Computed values

AgAlCd2S4 (#8) was studied in hybrid DFT (HSE06) (remark: with a line 97% as strong at 461 cm⁻¹), where its frequency of the strongest infrared line in HSE06 equals 404 cm⁻¹. melilite-type Ba2MnO7Si2 was studied in hybrid DFT (HSE06) (remark: with a line 95% as strong at 979 cm⁻¹), where its frequency of the strongest infrared line in HSE06 equals 894 cm⁻¹. trirutile-type NiO6Sb2 was studied in hybrid DFT (HSE06) (remark: with a line 99% as strong at 481 cm⁻¹), where its frequency of the strongest infrared line in HSE06 equals 668 cm⁻¹. BiO3Sc (#161) was studied in hybrid DFT (HSE06) (remark: with a line 98% as strong at 285 cm⁻¹), where its frequency of the strongest infrared line in HSE06 equals 343 cm⁻¹. Within hybrid DFT (HSE06), Fe7Ti5O18 (P1) (remark: with a line 100% as strong at 489 cm⁻¹) is found to have a frequency of the strongest infrared line in HSE06 of 279 cm⁻¹. AgCd2GaS4 (#8) was studied in hybrid DFT (HSE06) (remark: with a line 99% as strong at 197 cm⁻¹), where its frequency of the strongest infrared line in HSE06 equals 227 cm⁻¹. Cl2Cu2O6Se2Sr (#4) was studied in hybrid DFT (HSE06) (remark: with a line 93% as strong at 723 cm⁻¹), where its frequency of the strongest infrared line in HSE06 equals 688 cm⁻¹. Ba3CoO5 (#130) was studied in hybrid DFT (HSE06), where its frequency of the strongest infrared line in HSE06 equals 643 cm⁻¹, its strength of the strongest infrared line in HSE06 equals 1335 km/mol per formula unit, its strength per volume of all the infrared lines in HSE06 equals 37.92 km/mol per Å³, its share of the strongest infrared line in the strength of all, in HSE06 equals 23 % and its highest vibration at Γ, without the longitudinal shift, in HSE06 equals 734 cm⁻¹. Ni2O8Te3 (#15) was studied in hybrid DFT (HSE06) (remark: with a line 92% as strong at 511 cm⁻¹), where its frequency of the strongest infrared line in HSE06 equals 705 cm⁻¹. Within hybrid DFT (HSE06), BiO5RbSr2 (#14) is found to have a frequency of the strongest infrared line in HSE06 of 267 cm⁻¹, a strength of the strongest infrared line in HSE06 of 733 km/mol per formula unit, a strength per volume of all the infrared lines in HSE06 of 28.69 km/mol per Å³, a share of the strongest infrared line in the strength of all, in HSE06 of 15 % and a highest vibration at Γ, without the longitudinal shift, in HSE06 of 611 cm⁻¹. Within hybrid DFT (HSE06), Mg3O6W (#148) (remark: with a line 89% as strong at 215 cm⁻¹) is found to have a frequency of the strongest infrared line in HSE06 of 614 cm⁻¹. Within hybrid DFT (HSE06), Ag2HgS2Se2Sn (#5) (remark: with a line 83% as strong at 231 cm⁻¹) is found to have a frequency of the strongest infrared line in HSE06 of 333 cm⁻¹.